SnBiSbTe₄ (No. 10) | r2SCAN+rVV10 | orientationally averaged effective hole mass (harmonic average): 0.132 m_e
NiCuAl₃(112̄0) surface (No. 160), film 8.3 angstroms in thickness | DFT-PBEsol | work function: 4.31 eV
Ta₄Pt (No. 2) | DFT-r2SCAN | electronic DOS in a window of about ±0.4 eV centered on the Fermi energy: 0.721 states/eV per atom | G_VRH: 79.52 GPa | E_VRH: 213.5 GPa | Poisson's ratio νH in the Hill approximation: 0.343 | polycrystalline longitudinal elastic wave velocity vl: 4.348 km s⁻¹ | transverse elastic wave velocity in the polycrystal: 2.128 km s⁻¹
RhPt₃(111) surface (No. 221), film 4.5 angstroms in thickness | v2-sregTM | work function: 5.59 eV